Simulation summary

With r2SCAN+rVV10, we obtain for the K₃GdBr₆ (22-1) surface [C2] a γ_surf of 0.2 J/m2.
Calculations on the Zn₁₅SnGe₁₆As₈P₂₄ (101) surface [P1] with r2SCAN (remark: may be polar) yield a γ_surf of 0.8 J/m2.
With r2SCAN, we obtain for the Sc₂Pt₃Si₅ (010) surface [Cmc2₁] a γ_surf of 1.1 J/m2.
Calculations on the LaGd₂Ni₉ (01-15) surface [R-3m] with r2SCAN yield a γ_surf of 1.7 J/m2.
Calculations on the K₃Bi₂I₆Br₃ (20-21) surface [P-3m1] with r2SCAN+rVV10 (remark: perhaps lowered by a distortion) yield a γ_surf of 0.1 J/m2.
Calculations on the (100) surface of NdNiSb [F-43m] (no spin) with r2SCAN yield a γ_surf of 1.1 J/m2.
Calculations on the Fe₈VO₄(PO₄)₇ (100) surface [P1] with r2SCAN+U yield a γ_surf of 0.6 J/m2.
Calculations on the Rb₂SnSi₃O₉ (10-10) surface [P6₃/m] with r2SCAN (remark: may be polar) yield a γ_surf of 1.9 J/m2.